cubic antiperovskite Ba<sub>3</sub>SnO, -3% uniaxial strain along [001] / r²SCAN (remark: without LO-TO splitting) / highest zone-center phonon frequency: 217 cm-1
Sr<sub>3</sub>Sc<sub>2</sub>Cr<sub>2</sub>As<sub>2</sub>O<sub>5</sub> in I4/mmm / SevenNet-l3i5 (machine-learned potential) (remark: without LO-TO splitting) / highest zone-center phonon frequency: 629 cm-1